Simulation summary

According to ωB97M-V//r2SCAN+rVV10, NH3/monolayer MoS2, freestanding (coverage 0.72 per nm², intact) (remark: not checked against measurements) has an adsorption energy (negative if bound) of -0.18 eV.